Simulation summary

When the entrance-channel complex of the gas-phase Nb(CH3)3Cl2 + CH3 → Nb(CH3)3Cl + CH3Cl abstraction (doublet state) is calculated with ωB97X-D3(BJ), the Nb-Cl bond length (bond that breaks during the reaction) is 2.32 Å, the Nb-Cl Mayer bond order (bond broken by the reaction) is 1.13, the C–Cl distance (bond formed in the reaction) is 3.61 Å and the carbon-chlorine bond order from Mayer analysis for the bond that the reaction forms is 0.00.
We ran ωB97X-D3(BJ) on an intermediate species in the vapor-phase ligand exchange of NbH2Cl3 with BH3 producing NbH3Cl2 and BH2Cl (on the singlet surface, new bonds made with the old ones still present) and found that its Nb-Cl bond length (bond that breaks during the reaction) is 2.48 Å, its Nb-Cl Mayer bond order (bond broken by the reaction) is 0.52, its B-H bond length (bond that breaks during the reaction) is 1.27 Å, its B-H Mayer bond order (bond broken by the reaction) is 0.67, its Nb–H distance (bond formed in the reaction) is 1.97 Å and its niobium-hydrogen bond order from Mayer analysis for the bond that the reaction forms is 0.29.